At the DFT-LDA level, beta-PbO [Pbcm] shows an orientationally averaged effective hole mass (harmonic average) of 2.150 m0.

According to DFT (PBE), ScInO₃ [R32, No. 155] has an orientationally averaged effective hole mass (harmonic average) of 1.386 m0.

At the r2SCAN meta-GGA level, Y₃NbO₇ [Cmcm, No. 63] shows an orientationally averaged effective hole mass (harmonic average) of 1.843 m0.

According to rev-vdW-DF2, a sheet of Ga4TeSeS2 [Cm] (1 layer) has an orientationally averaged effective hole mass (harmonic average) of 0.203 m0.

According to GFN1-xTB (tight binding), HfGeSi₄N₈ [Pm, No. 6] has an orientationally averaged effective hole mass (harmonic average) of 2.958 m0, a shear modulus (VRH average) of 32.00 GPa, a Hill Young's modulus EH of 89.83 GPa, a highest phonon frequency at q = 0 for the cell used in the calculation of 991.6 cm⁻¹, a Poisson's ratio (Voigt–Reuss–Hill average) of 0.403 and a longitudinal wave velocity of the polycrystalline aggregate of 6.569 km/s.

At the DFT (PBEsol) level, MgZnCd4O6 [Cm] (remark: doubtful: the gap is so narrow that the bands may be inverted) shows an orientationally averaged effective hole mass (harmonic average) of 0.240 m0.

At the DFT (PBEsol) level, Rb₂KAsCl₆ [Fm-3m, No. 225] shows an orientationally averaged effective hole mass (harmonic average) of 1.475 m0.

At the DFT (PBE) level, ordered Al₀.₇₅Ga₀.₂₅N [Cm, No. 8] shows an orientationally averaged effective hole mass (harmonic average) of 0.653 m0 and a highest phonon frequency at q = 0 for the cell used in the calculation of 698.7 cm⁻¹.